First-principles data

Crystal	Space group	Method	Result
tetragonal Fr4NpF10	I4/m	DFT-r2SCAN	energy above hull (E_hull) 0.0 meV/atom; volumetric mass density 5.88 g/cm^3; SOC-corrected formation energy -3.096 eV atom⁻¹
tetragonal Ag4Au4Sn	I4/mmm	DFT-r2SCAN	nearest-neighbour Ag–Au distance 2.88 Å; nearest-neighbour Au–Sn distance 2.90 Å
Ti3MoIr	Cmcm	DFT-r2SCAN	titanium 3d occupation number per atom 2.8; centre of gravity of the occupied Ti 3d states with respect to the Fermi energy -1.80 eV; molybdenum 4d occupation number per atom 5.6; centre of gravity of the occupied Mo 4d states with respect to the Fermi energy -1.69 eV; iridium 5d occupation number per atom 7.9; centre of gravity of the occupied Ir 5d states with respect to the Fermi energy -3.49 eV
orthorhombic Ti3Mo2Zn	Cmmm	DFT-r2SCAN	resistivity–mean free path product along the worst axis 13.7 ×10⁻¹⁶ Ω m²
rhombohedral Ni2Fe3Sb(PO4)6	R3	r2SCAN+U	spin splitting between the valence band edges 0.03 eV; E_CBM(opposite spin) − E_CBM 0.12 eV
tetragonal ordered Hf0.8Zr0.2Zn	P4/mmm	DFT-r2SCAN	average interband ε₂ between 800 and 2500 nm 31
orthorhombic Y3Cu4Ge2Si2	Immm	DFT-r2SCAN	germanium 4p occupation number per atom 3.4; centre of gravity of the occupied Ge 4p states with respect to the Fermi energy -2.93 eV; silicon 3p occupation number per atom 3.2; centre of gravity of the occupied Si 3p states with respect to the Fermi energy -2.94 eV
tetragonal Zr4Cu3As8	P-4m2	DFT-r2SCAN	volume-normalized absorption cross section of a small nanosphere in water (400–700 nm) 13 μm²/μm³; volume-normalized absorption cross section of a small nanosphere in water (700–1350 nm) 4.0 μm²/μm³